[optB86b-vdW+SOC] MnPt2Sn [Fm-3m]: calculated band gap = 0.00 eV
[rSCAN] MoReTe4, two-dimensional crystal: N(E) within ~0.2 eV of E_F = 0.315 states/eV per atom
[DFT (PBEsol)] PtCo3Ge2 [P-6m2]: calculated band gap = 0.00 eV
[HSE12s] YDS [Fd-3m, No. 227], +1% uniaxial strain along [110], other dimensions held: calculated band gap = 7.00 eV